First-principles data

Calculations on Ca$_{5}$Cu$_{2}$Ir$_{2}$O$_{12}$ (space group P1) with r²SCAN+U yield a Bader partial charge averaged over Ca sites of 1.60 e, a Bader partial charge averaged over Cu sites of 1.09 e, a Bader partial charge averaged over Ir sites of 1.94 e and a Bader partial charge averaged over O sites of -1.17 e.
Calculations on Ti4V2Ge3C3 (space group C2/c) with DFT (r2SCAN) yield a Bader partial charge averaged over Ti sites of 1.53 e, a Bader partial charge averaged over V sites of 1.27 e, a Bader partial charge averaged over Ge sites of -0.95 e and a Bader partial charge averaged over C sites of -1.93 e.
With DFT (r2SCAN), we obtain for FeIr$_{3}$ (space group Pmmm) a Bader partial charge averaged over Fe sites of 0.77 e and a Bader partial charge averaged over Ir sites of -0.26 e.
Calculations on C$_{22}$H$_{36}$CuN$_{6}$O$_{12}$ (space group P$\bar{1}$) with r²SCAN+rVV10 yield a Bader partial charge averaged over N sites of -1.32 e, a Bader partial charge averaged over H sites of 0.17 e, a Bader partial charge averaged over Cu sites of 1.24 e, a Bader partial charge averaged over C sites of 0.70 e and a Bader partial charge averaged over O sites of -1.25 e.
Calculations on C$_{16}$H$_{13}$NO$_{3}$S (space group P$\bar{1}$) with r²SCAN+rVV10 yield a Bader partial charge averaged over C sites of 0.07 e, a Bader partial charge averaged over H sites of 0.08 e, a Bader partial charge averaged over O sites of -1.32 e, a Bader partial charge averaged over N sites of -1.28 e and a Bader partial charge averaged over S sites of 3.21 e.
With DFT (r2SCAN), we obtain for LaY$_{2}$Co$_{2}$ (space group C2/c) a Bader partial charge averaged over La sites of 0.63 e, a Bader partial charge averaged over Y sites of 1.37 e and a Bader partial charge averaged over Co sites of -1.69 e.
Calculations on Pa2RhC2 (space group I4/mmm) with DFT (r2SCAN) yield a Bader partial charge averaged over Pa sites of 1.99 e, a Bader partial charge averaged over Rh sites of -0.67 e and a Bader partial charge averaged over C sites of -1.66 e.
With r²SCAN+rVV10, we obtain for KLiThTe3 (space group Cmcm) a Bader partial charge averaged over K sites of 0.82 e, a Bader partial charge averaged over Li sites of 0.87 e, a Bader partial charge averaged over Th sites of 2.05 e and a Bader partial charge averaged over Te sites of -1.25 e.
Calculations on TiIrPtZn (space group F$\bar{4}$3m) with DFT (r2SCAN) yield a Bader partial charge averaged over Ti sites of 1.63 e, a Bader partial charge averaged over Ir sites of -1.11 e, a Bader partial charge averaged over Pt sites of -1.06 e and a Bader partial charge averaged over Zn sites of 0.54 e.
With DFT (r2SCAN), we obtain for MgPdPtAu (space group Pmmm) a Bader partial charge averaged over Mg sites of 1.65 e, a Bader partial charge averaged over Pd sites of -0.35 e, a Bader partial charge averaged over Pt sites of -0.76 e and a Bader partial charge averaged over Au sites of -0.54 e.
With DFT (r2SCAN), we obtain for ZrAg$_{4}$ (space group Pnma) a Bader partial charge averaged over Zr sites of 1.61 e and a Bader partial charge averaged over Ag sites of -0.40 e.
Calculations on ZrV$_{3}$B$_{4}$ (space group Pmm2) with DFT (r2SCAN) yield a Bader partial charge averaged over Zr sites of 1.40 e, a Bader partial charge averaged over V sites of 1.01 e and a Bader partial charge averaged over B sites of -1.11 e.
Calculations on CsBaPaS4 (space group I4mm) with r²SCAN+rVV10 yield a Bader partial charge averaged over Cs sites of 0.80 e, a Bader partial charge averaged over Ba sites of 1.57 e, a Bader partial charge averaged over Pa sites of 2.32 e and a Bader partial charge averaged over S sites of -1.17 e.
With DFT (r2SCAN), we obtain for Zr$_{2}$IrPdCu$_{2}$Al$_{2}$ (space group P$\bar{4}$m2) a Bader partial charge averaged over Zr sites of 1.63 e, a Bader partial charge averaged over Ir sites of -2.71 e, a Bader partial charge averaged over Pd sites of -1.84 e, a Bader partial charge averaged over Cu sites of -0.66 e and a Bader partial charge averaged over Al sites of 1.31 e.
Calculations on Ta$_{4}$Mn$_{2}$Si$_{5}$ (space group Ibam) with DFT (r2SCAN) yield a Bader partial charge averaged over Ta sites of 0.92 e, a Bader partial charge averaged over Mn sites of 0.31 e and a Bader partial charge averaged over Si sites of -0.85 e.
With r²SCAN+U, we obtain for Ba2SrY2Cu2PtO10 (space group C2/m) a Bader partial charge averaged over Ba sites of 1.58 e, a Bader partial charge averaged over Sr sites of 1.63 e, a Bader partial charge averaged over Y sites of 2.20 e, a Bader partial charge averaged over Cu sites of 1.05 e, a Bader partial charge averaged over Pt sites of 1.44 e and a Bader partial charge averaged over O sites of -1.27 e.
Calculations on Li4Mg2HgTl (space group P-4m2) with DFT (r2SCAN) yield a Bader partial charge averaged over Li sites of 0.85 e, a Bader partial charge averaged over Mg sites of 1.22 e, a Bader partial charge averaged over Hg sites of -2.95 e and a Bader partial charge averaged over Tl sites of -2.88 e.
With r²SCAN+rVV10, we obtain for NbAt$_{2}$Cl$_{2}$ (space group Immm) a Bader partial charge averaged over Nb sites of 1.66 e, a Bader partial charge averaged over At sites of -0.23 e and a Bader partial charge averaged over Cl sites of -0.59 e.
With r²SCAN+rVV10, we obtain for In$_{6}$I$_{5}$Cl (space group C2/m) a Bader partial charge averaged over In sites of 0.64 e, a Bader partial charge averaged over I sites of -0.61 e and a Bader partial charge averaged over Cl sites of -0.78 e.
Calculations on Ba$_{3}$Pd$_{4}$Sn$_{4}$ (space group Immm) with DFT (r2SCAN) yield a Bader partial charge averaged over Ba sites of 1.27 e, a Bader partial charge averaged over Pd sites of -0.89 e and a Bader partial charge averaged over Sn sites of -0.06 e.
Calculations on Ba2ScPaO6 (space group Fm-3m) with DFT (r2SCAN) yield a Bader partial charge averaged over Ba sites of 1.59 e, a Bader partial charge averaged over Sc sites of 2.11 e, a Bader partial charge averaged over Pa sites of 2.87 e and a Bader partial charge averaged over O sites of -1.36 e.
With DFT (r2SCAN), we obtain for Pb2Pa2S7 (space group Imm2) a Bader partial charge averaged over Pb sites of 1.10 e, a Bader partial charge averaged over Pa sites of 2.35 e and a Bader partial charge averaged over S sites of -0.99 e.
Calculations on Zr$_{2}$Fe$_{12}$P$_{7}$ (space group P$\bar{6}$) with DFT (r2SCAN) yield a Bader partial charge averaged over Zr sites of 1.75 e, a Bader partial charge averaged over Fe sites of 0.25 e and a Bader partial charge averaged over P sites of -0.93 e.
With DFT (r2SCAN), we obtain for ordered BaMg$_{0.5}$Zn$_{0.5}$ (space group P4/mmm) a Bader partial charge averaged over Ba sites of 0.97 e, a Bader partial charge averaged over Mg sites of -0.78 e and a Bader partial charge averaged over Zn sites of -1.16 e.
With DFT (r2SCAN), we obtain for La3Hf2N6 (space group I4/mmm) a Bader partial charge averaged over La sites of 1.91 e, a Bader partial charge averaged over Hf sites of 2.26 e and a Bader partial charge averaged over N sites of -1.71 e.
Calculations on Nb$_{2}$O(PO$_{4}$)$_{2}$ (space group Cmce) with DFT (r2SCAN) yield a Bader partial charge averaged over Nb sites of 2.60 e, a Bader partial charge averaged over P sites of 3.90 e and a Bader partial charge averaged over O sites of -1.44 e.
With DFT (r2SCAN), we obtain for CsMnTiS3 (space group P-1) a Bader partial charge averaged over Cs sites of 0.82 e, a Bader partial charge averaged over Mn sites of 1.10 e, a Bader partial charge averaged over Ti sites of 1.71 e and a Bader partial charge averaged over S sites of -1.21 e.
With DFT (r2SCAN), we obtain for YAgGa$_{2}$Al (space group I$\bar{4}$m2) a Bader partial charge averaged over Y sites of 1.66 e, a Bader partial charge averaged over Ag sites of -0.76 e, a Bader partial charge averaged over Ga sites of -1.08 e and a Bader partial charge averaged over Al sites of 1.26 e.
With DFT (r2SCAN), we obtain for RbFeIrAs$_{2}$ (space group I$\bar{4}$m2) a Bader partial charge averaged over Rb sites of 0.78 e, a Bader partial charge averaged over Fe sites of 0.61 e, a Bader partial charge averaged over Ir sites of -0.57 e and a Bader partial charge averaged over As sites of -0.41 e.
With DFT (r2SCAN), we obtain for CaIr4Si2 (space group P42/mnm) a Bader partial charge averaged over Ca sites of 1.41 e, a Bader partial charge averaged over Ir sites of -0.82 e and a Bader partial charge averaged over Si sites of 0.93 e.
Calculations on YPdGa (space group P$\bar{6}$2m) with DFT (r2SCAN) yield a Bader partial charge averaged over Y sites of 1.69 e, a Bader partial charge averaged over Pd sites of -1.42 e and a Bader partial charge averaged over Ga sites of -0.27 e.
Calculations on CsKThF$_{6}$ (space group P$\bar{3}$1c) with DFT (r2SCAN) yield a Bader partial charge averaged over Cs sites of 0.94 e, a Bader partial charge averaged over K sites of 0.91 e, a Bader partial charge averaged over Th sites of 2.96 e and a Bader partial charge averaged over F sites of -0.80 e.